{"formula": "cubic aluminum antimonide", "case": "Na_Al, under the most favourable growth conditions for the dopant, Δμ_Na = -0.88 eV and Δμ_Al = -0.48 eV relative to the elemental phases", "xc": "r2SCAN+rVV10 with HSE06 band edges", "remark": "the defect may not keep this charge in a larger cell; not checked against measurements", "defect formation energy at the valence band maximum (q = +1) [eV]": 2.65}
{"formula": "reaction MoO(Cp)* → MoO* + (Cp)* on Mo(110)", "xc": "rev-vdW-DF2", "remark": "this method puts whole depositions too far uphill", "ΔEr (each adsorbed species calculated separately) [eV]": 0.32}
{"formula": "an O vacancy with added H near the interface of amorphous Al2O3 on amorphous In3GaZn2O8", "case": "5.2 Å into the amorphous Al2O3 from interface 1", "xc": "HSE06", "remark": "one site in one model; a nearby site is lower; a lower state of another sort isn't counted; a lower structure may be missing; the passivant doesn't stay bonded at the defect; binding against interstitial H probably comes from the glass's unlike sites, not an attraction; includes a wider rearrangement of the stack; not checked against measurements", "binding energy relative to interstitial H 5.8 Å into amorphous Al2O3, bound positive, midgap Fermi level of amorphous In3GaZn2O8 [eV]": 1.00}
{"formula": "amorphous InGaZnO4", "case": "Zn atom (bonded to 4 O; to 3 O without the defect; 3.78 Å from the defect) at an O vacancy (charge +2; the missing O was bonded to 2 In and 2 Zn; nearest metals Zn at 2.2 Å, In at 2.3 Å, In at 2.4 Å, Zn at 2.5 Å and Zn at 3.4 Å)", "xc": "HSE06 on r2SCAN geometries", "remark": "such values missed their lab check; a learned potential made the glass", "⁶⁷Zn C_Q [MHz]": 23.6}
{"formula": "gadolinium-doped wurtzite Al0.83Sc0.17N (4.17% of cation sites)", "case": "fully relaxed Al38Sc8Gd2N48 supercell, one special quasi-random structure", "xc": "HSE06 on r2SCAN+rVV10 geometries", "remark": "this method missed its lab check; 4f levels left out", "calculated bandgap (counting any defect levels) [eV]": 4.9}
{"formula": "amorphous Ga-Zn-O with Ga:Zn = 1:1", "case": "Zn atom (neighbours O at 1.87, 1.94, 2.04 and 2.28 Å; nearest metal Zn at 2.84 Å; 3.22 Å from the defect) at an O vacancy (charge +1; the missing O was bonded to 1 Ga and 2 Zn; nearest metals Ga at 1.5 Å, Zn at 2.1 Å, Zn at 2.2 Å, Ga at 2.9 Å and Ga at 3.2 Å)", "xc": "HSE06 on r2SCAN geometries", "remark": "a learned potential made the glass; this form is never the stable one in HSE06", "s-orbital spin population in the atom's PAW sphere [electrons]": 0.003, "spin-up minus spin-down p occupancy of the atom's PAW sphere [electrons]": 0.002, "d contribution to the atomic spin moment inside the PAW sphere [electrons]": 0.001}
{"formula": "wurtzite ZnO alloyed with Li and In at 8.33% and 8.33% of the cation sites, respectively", "case": "σ = 0, Zn40Li4In4O48 SQS (one configuration), lowest path found for P reversal of 48 f.u., no constraint on the path", "xc": "r2SCAN+rVV10", "remark": "not checked against measurements", "switching barrier Eb [meV per formula unit]": 52.9}
{"formula": "gas-phase ion-pair formation e⁻ + AcOMe → CH3CO⁺ + OCH3⁻ + e⁻", "case": "parent molecule: methyl acetate", "xc": "CCSD(T)//ωB97X-D3(BJ)", "remark": "not checked against measurements", "reaction threshold energy from thermochemistry at 0 K [eV]": 9.66}
{"formula": "gaseous CoCp(CO)", "case": "name: carbonyl(cyclopentadienyl)cobalt", "xc": "binary-encounter-Bethe (BEB) theory on Hartree-Fock orbitals with an ωB97M-V threshold", "remark": "not checked against measurements; Hartree-Fock's electronic state may differ from DFT's", "σ_ion (total, electron impact, 50 eV) [Å²]": 14.0, "σ_ion (total, electron impact, 70 eV) [Å²]": 15.3, "σ_ion (total, electron impact, 100 eV) [Å²]": 15.3, "σ_ion (total, electron impact, 200 eV) [Å²]": 12.9, "σ_ion (total, electron impact, 500 eV) [Å²]": 7.97, "σ_ion (total, electron impact, 1000 eV) [Å²]": 4.97}
{"formula": "HZO", "sg": "Pc, no. 7", "case": "Ge_Hf, polar orthorhombic phase, Hf and Zr in alternate (001) planes, charge -1, spin 1/2, about C1 symmetry, nucleus: Zr with 7 O at 2.06 to 2.29 Å, 3.45 Å from the atom with the most spin", "xc": "PBEsol on HSE06 geometries", "remark": "this charge is never the stable one; the isotropic part is numerically unsure by about 3 MHz; the isotropic part lacks core polarization", "isotropic hyperfine parameter a for zirconium-91 [MHz]": -4.97}
{"formula": "gaseous Hf(NH2)(NMe2)⁻", "case": "anion of: amido(dimethylamido)hafnium", "xc": "ωB97M-V//ωB97X-D3(BJ)", "remark": "more diffuse functions might bind the anion more", "GS spin multiplicity": 2}
{"formula": "Si28B24N54C8H10 model of amorphous SiBCN with 8 at.% hydrogen", "case": "reaction B-C + HF → B-F + H-C of one molecule with one B-C bond, at one 1.61 Å bond picked as typical, with the attacked B bonded to 2 N and 1 C, and the leaving C to 1 B and 3 Si at angles of 102°, 110° and 132° to the bond, in the product", "xc": "r2SCAN+rVV10", "remark": "the glass is a bond-switching model", "B–C distance for the scissile bond (attacked to departing atom) [angstrom]": 2.81, "distance of the molecule's fluorine atom from the attacked boron atom [angstrom]": 1.36, "F–H distance (F from the molecule, H the transferred atom) [angstrom]": 2.45, "C(leaving)–H(transferred) distance [angstrom]": 1.09}